Relaxed structures from a DFT study of these cases:
- cleavage on the (001) plane of FeNi (P4/mmm); L10 structure
- the (001) surface of FeNi (P4/mmm); L10 structure, cut between atomic planes 1.77 Å apart, with Ni outermost on one side and Fe on the other

They can include metastable forms, forms that only their symmetry keeps from distorting, and reference structures, such as a clean host or a free molecule. Many lattices were held, and may come from another functional. Learned potentials proposed many of the starting structures, and made any amorphous part.

The crystal (FeNi, net moment 3.1 μB), relaxed in PBEsol with the lattice free:
{"group": "P4/mmm", "cell": {"a": 2.469, "c": 3.534}, "sites": [["Fe", "1a", 0, 0, 0], ["Ni", "1d", 0.5, 0.5, 0.5]]}

A slab (5 Fe and 5 Ni atoms, net moment 16.1 μB), relaxed in PBEsol with the first 2 atoms held:
10
Lattice="2.469 0 0 0 2.469 0 0 0 28.4" pbc="T T F"
Fe 2.468 0 13.319
Ni 1.234 1.235 15.086
Fe 2.468 2.467 6.266
Ni 1.234 1.233 8.006
Fe 2.468 2.467 9.782
Ni 1.234 1.233 11.55
Fe 2.468 0.002 16.856
Ni 1.234 1.24 18.621
Fe 2.468 0.005 20.392
Ni 1.234 1.241 22.078

The crystal (FeNi, net moment 3.5 μB), relaxed in r2SCAN with the lattice free:
{"group": "P4/mmm", "cell": {"a": 2.511, "c": 3.531}, "sites": [["Fe", "1a", 0, 0, 0], ["Ni", "1d", 0.5, 0.5, 0.5]]}

The crystal (FeNi, net moment 3.3 μB), relaxed in RPBE with the lattice free:
{"group": "P4/mmm", "cell": {"a": 2.544, "c": 3.611}, "sites": [["Fe", "1a", 0, 0, 0], ["Ni", "1d", 0.5, 0.5, 0.5]]}
